Formula, Method, Result
SiF(NH2) + H3Ge–NH2 insertion reaction, "ωB97M-V (PySCF, def2-TZVPD, basis: jun-cc-pV(T+d)Z)", binding energy of the complex 39.69 kJ/mol; insertion barrier 20.17 kJ/mol; reaction energy -202.27 kJ/mol
reaction in which SiCl2 inserts into the bond between H3SiH2Si and chlorine, MP2 (Psi4), binding energy of the complex 21.13 kJ/mol; insertion barrier 26.80 kJ/mol; reaction energy -167.95 kJ/mol
CFI + H3Si–NH2 insertion reaction, "OrbMol (a learned potential, on PBE0 structures)", binding energy of the complex 36.02 kJ/mol
the insertion of AlH into H3Ge-OH, r2SCAN (PySCF), binding energy of the complex 64.14 kJ/mol; insertion barrier -53.44 kJ/mol; reaction energy -282.25 kJ/mol